First-principles data

KMnCrO4F (Pna21) by r2SCAN → maximum magnetic moment on an individual atom 3.84 μ_B, magnetization 0.00 T, lowest energy among non-FM spin configurations, referenced to FM -68 meV per magnetic atom
K5Se3 (I4/m) by r²SCAN+rVV10 → net magnetic moment μ 0.00 Bohr magnetons per atom
CuAsSe2 (Pnma) by r²SCAN+rVV10 → shear modulus 23 GPa, E 59 GPa
AgAu3O6 (P1), temperature: 900, bands: hse06, carriers: electrons, doping: 19 by strained cells' stresses (r²SCAN) → AMSET input longitudinal modulus 156 GPa
RbNa2Sc(PO4)2 (P-3m1) by r2SCAN → net magnetic moment μ 0.00 Bohr magnetons per atom
Li7Si2 (P-3m1) by r2SCAN → heat of formation -0.24 eV/atom
Fe4Ni3Cu(0 0 1) slab (I4/mmm) by r2SCAN → surface energy γ 2.48 J m⁻²
CaY2Bi2HfO4 (Amm2) by r2SCAN → average volume per atom 19.5 Å³ per atom
Zn2BeSe2Br2 (P-4m2) by HSE06 → average volume per atom 33.8 Å³ per atom
Ti4Ge2N7 (P-3m1) by r2SCAN → plasma energy (minimum over polarisation directions) 0.25 eV, plasma frequency anisotropy ωp,mid/ωp,max along the principal axes 1, flat-surface absorptance averaged over the solar spectrum 48 %, visible light transmission (VLT) at 200 nm film thickness 6 %, plasmonic FOM (−Re ε/Im ε) at 555 nm 0.00, reflectivity at 555 nm 11 %
NaFeS2 (Pna21) by r2SCAN → heat of formation -0.91 eV/atom
MgHgCd2S4 (I-42m) by r2SCAN → heat of formation -0.86 eV/atom